## PtRu5 (Pmmm), on the lattice of PtNi5
DFT-PBE results
mean NN distance: 2.529 Å
Ru-site bond length averaged over the 12 nearest neighbours: 2.553 Å

## Ge2Te5Y2 (P-3m1), (0001)-plane biaxial strain: +3%, cell clamped out of plane
rev-vdW-DF2 results
mean NN distance: 3.029 Å
shortest Ge–X distance (X in the first shell): 3.046 Å
longest Ge bond length in the first coordination shell: 3.077 Å

## AsBrNi2 (P-6m2), lattice parameters set to Ni2PBr values
DFT-PBEsol results
mean NN distance: 2.392 Å
As-site bond length averaged over the 6 nearest neighbours: 2.318 Å

## Ge2Si2TiV (C2), sheared by +3.6% between the [010] and [100] axes
DFT (r2SCAN) results
mean NN distance: 2.527 Å
shortest Si–X distance (X in the first shell): 2.496 Å
longest Si bond length in the first coordination shell: 3.287 Å

## AsGa3N2 (I-4m2), (100)-plane biaxial strain: -4.5%, cell clamped out of plane
DFT-PBE results
mean NN distance: 2.027 Å
shortest Ga–X distance (X in the first shell): 1.950 Å
longest Ga bond length in the first coordination shell: 2.001 Å

## Si3Sn (R3m), lattice parameters set to GeSi3 values
DFT-PBE results
mean NN distance: 2.335 Å
Sn-site bond length averaged over the 4 nearest neighbours: 2.470 Å

## cristobalite-type germania (P4_12_12), (001)-plane biaxial strain: +2%, cell clamped out of plane
DFT-PBE results
mean NN distance: 1.779 Å
shortest Ge–X distance (X in the first shell): 1.779 Å
longest Ge bond length in the first coordination shell: 1.785 Å

## ilmenite sodium bismuthate(V) (R-3), sheared by +1.8% between the [11-20] and [1-100] axes
DFT-PBEsol results
mean NN distance: 2.157 Å
shortest Bi–X distance (X in the first shell): 2.106 Å
longest Bi bond length in the first coordination shell: 2.166 Å

## TaP (tantalum phosphide) (I4_1md), sheared by +1.12% between the [100] and [001] axes
DFT-PBEsol results
mean NN distance: 2.506 Å
shortest P–X distance (X in the first shell): 2.501 Å
longest P bond length in the first coordination shell: 2.521 Å

## CoMnPd3Pt3 (P-4m2), lattice parameters set to MnCoPd3Ni3 values
DFT-PBEsol results
mean NN distance: 2.595 Å
Pt-site bond length averaged over the 12 nearest neighbours: 2.602 Å

## rock-salt lanthanum arsenide (Fm-3m), ε = +1% along [111], all other strain components zero
DFT-PBEsol results
mean NN distance: 3.065 Å
shortest La–X distance (X in the first shell): 3.065 Å
longest La bond length in the first coordination shell: 3.065 Å

## Au3Cu3Sn2 (Amm2), +4.5% shear strain between [010] and [100]
DFT-PBEsol results
mean NN distance: 2.653 Å
shortest Sn–X distance (X in the first shell): 2.719 Å
longest Sn bond length in the first coordination shell: 3.089 Å

## 2H-tungsten diselenide, (0001)-plane biaxial strain: +1.6%, cell clamped out of plane
PBE+D3(BJ) results
mean NN distance: 2.547 Å
shortest W–X distance (X in the first shell): 2.547 Å
longest W bond length in the first coordination shell: 2.547 Å

## CdCu6Li (P4/mmm)
DFT-PBEsol results
remark: doubtful
mean NN distance: 2.533 Å
lattice parameter c: 7.251 Å

## Sn3Si5 (Cm), -3.6% uniaxial strain along [100], other dimensions held
DFT (LDA) results
mean NN distance: 2.421 Å
shortest Sn–X distance (X in the first shell): 2.492 Å
longest Sn bond length in the first coordination shell: 2.699 Å

## PbSSnTe (C2/m), ε = +1% along [010], all other strain components zero
DFT-PBE results
mean NN distance: 3.019 Å
shortest Sn–X distance (X in the first shell): 2.899 Å
longest Sn bond length in the first coordination shell: 3.228 Å

## antiperovskite Ca3OSn (Pm-3m), sheared by +3.6% between the [001] and [110] axes
DFT-PBEsol results
mean NN distance: 2.576 Å
shortest Sn–X distance (X in the first shell): 3.332 Å
longest Sn bond length in the first coordination shell: 3.418 Å

## Cu3Se2Te (P3m1), +2% biaxial strain in the (0001) plane, other dimensions held
DFT-PBEsol results
mean NN distance: 2.450 Å
shortest Cu–X distance (X in the first shell): 2.373 Å
longest Cu bond length in the first coordination shell: 2.758 Å

## Co3Mn3Pt2 (P4mm), (001)-plane biaxial strain: +2%, cell clamped out of plane
DFT-PBE results
remark: not the ground state
mean NN distance: 2.598 Å
shortest Mn–X distance (X in the first shell): 2.614 Å
longest Mn bond length in the first coordination shell: 2.866 Å

## AlNaTe2 (I4/mcm), ε = +4.5% along [100], all other strain components zero
DFT-PBEsol results
mean NN distance: 2.836 Å
shortest Te–X distance (X in the first shell): 2.652 Å
longest Te bond length in the first coordination shell: 2.652 Å

## Ba2PbSnO6 (P4/mmm), -2.25% biaxial strain in the (001) plane, other dimensions held
DFT-PBEsol results
mean NN distance: 2.221 Å
shortest Sn–X distance (X in the first shell): 2.012 Å
longest Sn bond length in the first coordination shell: 2.107 Å

## SrCd3O4 (Pm-3m), on the lattice of SrEu3O4
DFT-PBE results
mean NN distance: 2.549 Å
Cd-site bond length averaged over the 6 nearest neighbours: 2.549 Å

## In2GaAlO6 (Cm), +1.12% shear strain between [100] and [010]
DFT-PBEsol results
mean NN distance: 1.873 Å
shortest O–X distance (X in the first shell): 1.766 Å
longest O bond length in the first coordination shell: 1.870 Å

## HfO8Sn3 (Cm), lattice parameters set to HfTi3O8 values
DFT-PBEsol results
mean NN distance: 1.926 Å
average distance from the Sn site to its first coordination shell: 1.984 Å

## Hf2S5Se3Sn2 (Cm), sheared by +4.5% between the [010] and [100] axes
PBE+D3(BJ) results
mean NN distance: 2.569 Å
shortest Se–X distance (X in the first shell): 2.634 Å
longest Se bond length in the first coordination shell: 2.742 Å

## Cs2Zn3N2Se (P6/mmm), on the lattice of Cs2Zn3N2S
DFT-PBE results
mean NN distance: 2.484 Å
Se-site bond length averaged over the 6 nearest neighbours: 3.632 Å

## Pb3STe2 (I4/mmm), ε = +2.4% along [001], all other strain components zero
DFT-PBEsol results
mean NN distance: 3.062 Å
shortest Te–X distance (X in the first shell): 3.160 Å
longest Te bond length in the first coordination shell: 3.389 Å

## PtAgPb (Imma)
DFT (LDA) results
remark: doubtful
mean NN distance: 2.822 Å
lattice parameter b: 5.549 Å
lattice parameter c: 7.488 Å

## C6MoTa5 (C2/m), sheared by +1.8% between the [010] and [001] axes
DFT-PBEsol results
mean NN distance: 2.198 Å
shortest Mo–X distance (X in the first shell): 2.197 Å
longest Mo bond length in the first coordination shell: 2.223 Å

## Ga4SSe3 (P3m1), sheared by +3.6% between the [11-20] and [0001] axes
PBE+D3(BJ) results
mean NN distance: 2.442 Å
shortest Ga–X distance (X in the first shell): 2.391 Å
longest Ga bond length in the first coordination shell: 2.474 Å

## BaS3Ta (P6_3/mmc), lattice parameters set to BaVS3 values
DFT-PBEsol results
mean NN distance: 2.620 Å
Ta-site bond length averaged over the 6 nearest neighbours: 2.451 Å

## CGe2Si3 (P3m1), (0001)-plane biaxial strain: +2.25%, cell clamped out of plane
DFT-PBEsol results
mean NN distance: 2.177 Å
shortest C–X distance (X in the first shell): 1.909 Å
longest C bond length in the first coordination shell: 1.909 Å